{"formula": "Ir5Rh4", "sg": "I4/mmm, #139", "case": "(100) surface, 12.1-Å-thick slab", "xc": "HSE06", "remark": "doubtful: it includes the strain energy of another functional's geometry", "surface formation energy [J m-2]": 2.85}
{"formula": "H2InPO5", "sg": "P-1, #2", "case": "(100) surface, 10.4-Å-thick slab", "xc": "PBEsol", "calculated direct gap E_g,dir [eV]": 1.983}
{"formula": "Mg2Hf3TiO10", "sg": "Cm", "xc": "HSE06+BSE", "electron–hole binding energy of the lowest direct excitonic state [eV]": 1.246, "optical gap (lowest bright exciton) [eV]": 4.093, "refractive index at 589 nm including excitonic effects": 2.033}
{"formula": "Cu2SiSe3", "sg": "Cmc2_1, #36", "xc": "HSE06", "ΔE_f [eV/atom]": -0.43}
{"formula": "AuCu2In4", "sg": "P-1", "xc": "r2SCAN", "density of states within about 0.4 eV of the Fermi energy [states/eV per atom]": 0.339}
{"formula": "CoCuSn4", "sg": "P4/mmm", "case": "(101) surface, 3.6 Å film", "xc": "PBEsol+SOC", "work function φ [eV]": 4.26}
{"formula": "Sc3RhCu2", "sg": "P-3m1", "xc": "PBEsol", "remark": "without LO-TO splitting", "ω_max(Γ) [cm⁻¹]": 255}
{"formula": "Ti3CrRu4", "sg": "P4/mmm, #123", "case": "(110) surface, 6.4-Å-thick slab", "xc": "PBEsol", "work function φ [eV]": 4.67}